We ran HSE06 hybrid DFT on AuZrGe in #187 and found that its electronic density of states near the Fermi level (within about 0.4 eV) is 0.364 states/eV per atom, its G_VRH is 48.60 GPa, its Hill Young's modulus EH is 130.4 GPa, its elastic constant C11 is 213.7 GPa, its elastic constant C12 is 150.8 GPa and its elastic constant C13 is 89.22 GPa.
We ran r2SCAN+D4 on Rh2O3(II)-type In2O3 (+0.75% uniaxial strain parallel to [010]) and found that its energy difference ΔE with respect to the unstrained lattice is 0.466 meV per atom and its uniaxial stress σ (positive in tension) is 1.635 GPa.
When Mg2GaSbN4 in Pmn21 is calculated with AK13, the mean clamped-ion dielectric constant is 4.725 and the mean long-wavelength refractive index is 2.174.
When Hf4RhCd in P4/mmm is calculated with TPSS, the E_f is -0.4 eV per atom.
When Zn3La2Sr in #123 is calculated with N12, the average volume per atom is 27 Å^3/atom.
When Sn3Pt4Ti4Si in #38 is calculated with PET-OMAD-S (machine-learned potential) (remark: without LO-TO splitting), the highest phonon wavenumber at q = 0 (without LO–TO splitting) is 320 cm-1.
When TaVGa in Imma (+1% biaxial strain in the (100) plane, other dimensions held) is calculated with MACE-MPA-0 (machine-learned potential), the lowest ω_opt(Γ) (< 0 if imaginary) is 76.27 cm-1.
We ran r2SCAN meta-GGA on PtB in #139 and found that its electron-phonon resistivity at 300 K is 9 micro-ohm cm.
When stannite ZnCu2GeS4 in #121 is calculated with rev-vdW-DF2, the E_f is -0.6 eV per atom.
We ran DFT (PBEsol) on Mg4Ca4SeSTe6 in #6 and found that its E_f is -1.2 eV per atom.
When NbAgRb2O4 in #82 is calculated with r2SCAN meta-GGA (remark: doubtful), the reciprocal of the direction-averaged inverse hole effective mass is 3.664 m_e.
We ran DFT (PBEsol) on CaSrO2 in #166 and found that its average volume per atom is 15 Å^3/atom.